DFT results

| crystal | symmetry | functional | reciprocal screening length [Å⁻¹] |
|---|---|---|---|
| CuBe2BS4 | I-42m | a fit to the RPA's screening (on r2SCAN's bands) | 1.36 |
| cassiterite (tin dioxide) | - | a fit to the RPA's screening (on r2SCAN's bands) | 1.44 |
| MgCd2GeTe2Se2 | P3m1 | a fit to the RPA's screening (on r2SCAN's bands) | 1.12 |
| wurtzite AlP | P63mc | a fit to the RPA's screening (on r2SCAN's bands) | 1.21 |
| SrMg2P2 | P-3m1 | a fit to the RPA's screening (on r2SCAN's bands) | 1.18 |
| SrYAlTiO6 | R3 | a fit to the RPA's screening (on r2SCAN's bands) | 1.48 |
| MgCd4Ge2Te4Se3 | P3m1 | a fit to the RPA's screening (on r2SCAN's bands) | 1.13 |
| Mg3ZnO4 | Pm-3m | a fit to the RPA's screening (on r2SCAN's bands) | 1.46 |
| Sb2S5 | Ama2 | a fit to the RPA's screening (on r2SCAN's bands) | 1.20 |
| CdAlSbTe | Pmn21 | a fit to the RPA's screening (on r2SCAN's bands) | 1.13 |
| CsNaCaI3Br | Pmc21 | a fit to the RPA's screening (on r2SCAN's bands) | 1.15 |
| Li2CaO2 | P-3m1 | a fit to the RPA's screening (on r2SCAN's bands) | 1.39 |
| GaBO3 | Cmcm | a fit to the RPA's screening (on r2SCAN's bands) | 1.51 |
| NiSi3P4 | I-42m | a fit to the RPA's screening (on r2SCAN's bands) | 1.29 |
| YBiAl2O6 | R3 | a fit to the RPA's screening (on r2SCAN's bands) | 1.45 |
| ternary skutterudite Ge3Ir2Se3 | R-3 | a fit to the RPA's screening (on r2SCAN's bands) | 1.30 |
| Na6BeO4 | P63mc | a fit to the RPA's screening (on r2SCAN's bands) | 1.27 |
| GeSi5 | I-4m2 | a fit to the RPA's screening (on r2SCAN's bands) | 1.22 |
| silicon monoselenide | Cmc21 | a fit to the RPA's screening (on r2SCAN's bands) | 1.19 |
| Ge3P4 | I-42m | a fit to the RPA's screening (on r2SCAN's bands) | 1.25 |
| MoSiSe2S2 | P3m1 | a fit to the RPA's screening (on r2SCAN's bands) | 1.32 |
| rutile germanium dioxide | - | a fit to the RPA's screening (on r2SCAN's bands) | 1.52 |
| Ge3Si | Pmc21 | a fit to the RPA's screening (on r2SCAN's bands) | 1.21 |
| chalcopyrite BeSiAs2 | I-42d | a fit to the RPA's screening (on r2SCAN's bands) | 1.24 |
| barium aluminum tantalate | Fm-3m | a fit to the RPA's screening (on r2SCAN's bands) | 1.46 |
| SrCa(O2)2 | C2/m | a fit to the RPA's screening (on r2SCAN's bands) | 1.47 |
| KVCl6 | C2/c | a fit to the RPA's screening (on r2SCAN's bands) | 1.22 |
| TlNbO2Br2 | Amm2 | a fit to the RPA's screening (on r2SCAN's bands) | 1.22 |
| scandium tantalate | P21/c | a fit to the RPA's screening (on r2SCAN's bands) | 1.43 |
| Tl2SiO3 | Cmc21 | a fit to the RPA's screening (on r2SCAN's bands) | 1.23 |
| ZrTiNb2O6N2 | P-1 | a fit to the RPA's screening (on r2SCAN's bands) | 1.46 |
| WSi2N4 | P-6m2 | a fit to the RPA's screening (on r2SCAN's bands) | 1.40 |